Compound, Case, Functional, Remark, C-H distance in the transition state (breaking bond) [Å], H-O distance in the transition state (forming bond) [Å], Magnitude of the transition state's imaginary frequency (rigid slab) [cm-1], Net Bader charge on the adsorbate in the transition state [e], Zero-point correction to the forward barrier [eV]
Langmuir–Hinshelwood step from Ru(acac)3* and O* to Ru(CH3C(O)CHC(CH2)O)(acac)2* and OH* on Ru(10-11), acac: acetylacetonate, rev-vdW-DF2, "the barrier may be too low, as DFT didn't follow the whole path", 1.54, 1.13, 776, -2.27, -0.09
the reaction tmm* + O* → CH2C(CH)CH2* + OH* on Mo(111), tmm: trimethylenemethane, rev-vdW-DF2, -, 1.53, 1.19, 1304, -1.98, -0.16